Calculated properties

Calculations on Cr4Mo (space group R-3m) with DFT-LDA yield a density of states within about 0.2 eV of the Fermi energy of 0.761 states/eV per atom.
With HSE, we obtain for Pd2ZrBaSb2 (space group P-3m1) (under biaxial strain of +1.5% in the (0001) plane) a density of states within about 0.2 eV of the Fermi energy of 0.263 states/eV per atom.
With r²SCAN+rVV10, we obtain for MoAg2Br6 (space group R-3) (uniaxial [11-20] strain of -0.5%) a density of states within about 0.2 eV of the Fermi energy of 0.556 states/eV per atom, a spin polarization near the Fermi level of 96.13 %, a highest spin moment of any atom of 2.078 μ_B, a strain-induced change in total energy of 0.070 meV/atom and a uniaxial normal stress (compression negative) of -0.129 GPa.
With r²SCAN, we obtain for Al2GaPdIr2Zr3 (space group Amm2) a density of states within about 0.2 eV of the Fermi energy of 0.414 states/eV per atom.
With r²SCAN, we obtain for SnAlMn (space group P4/nmm) a density of states within about 0.2 eV of the Fermi energy of 0.429 states/eV per atom, a spin polarization near the Fermi level of 15.39 % and a highest spin moment of any atom of 2.657 μ_B.
Calculations on GaAlPd2Mg6 (space group Pmm2) (uniaxial [010] strain of +1%) with GGA-PBEsol yield a density of states within about 0.2 eV of the Fermi energy of 0.359 states/eV per atom and a uniaxial normal stress (compression negative) of 0.869 GPa.
With r²SCAN, we obtain for TiRhCoCu (space group F-43m) a density of states within about 0.2 eV of the Fermi energy of 0.846 states/eV per atom, a Fermi-surface average of vF of 2.417 10⁵ m/s, a spin polarization near the Fermi level of -71.71 %, a Hill shear modulus of 55.05 GPa, an aggregate Young's modulus Y (VRH) of 150.0 GPa and an elastic constant C11 of 210.3 GPa.
Calculations on VHf3N (space group Pm-3m) (lattice parameters set to Hf3TaN values) with WC yield a density of states within about 0.2 eV of the Fermi energy of 0.804 states/eV per atom and a highest spin moment of any atom of 0.000 μ_B.